DFT results

We ran PBE on a (100)-oriented orthorhombic PdSi surface (8.4 Å film) and found that its work function is 4.80 eV.
When a neutral vacant Y site (site 1 of 2) in Y3Sc4N7 (space group C2/m) (42-atom cell) is calculated with PBEsol (remark: doubtful: the moment doesn't fit the electron count, so bands are partly filled on this k-mesh), the net spin moment of the cell is 1.355 μB and the largest spin moment on one atom is 0.201 μB.
When a sheet of monoclinic GaTe (space group C2/m) (1 layer) is calculated with SevenNet-l3i5+D3(BJ) (machine-learned potential), the cleavage energy is 0.32 J/m2.
When a two-dimensional (2D) nanosheet of ordered WS1.5Se0.5 (space group Pm) (1 layer) is calculated with LDA, the ionization energy is 5.80 eV.
When neutral B at an interstitial site in Mo2TiSi6 (space group C222) (36-atom cell) is calculated with r²SCAN+SOC, the density of states within about 0.4 eV of the Fermi level is 0.311 states/eV per atom.
We ran LDA on a (11-20)-oriented Al5Cu2Ni2Pt surface (space group P3m1) (6.0 Å film) and found that its density of states within about 0.2 eV of the Fermi level is 0.461 states/eV per atom.
When Li2CaSi (space group P4/mmm) is calculated with PW91 (remark: doubtful), the density of states within about 0.2 eV of the Fermi level is 0.691 states/eV per atom.
We ran PBEsol on neutral antisite Si on the Sn sublattice in SnSi2C3 (space group P3m1) (54-atom cell) and found that its theoretical widest gap near the Fermi level is 0.769 eV and its theoretical gap between filled and empty levels is 0.769 eV.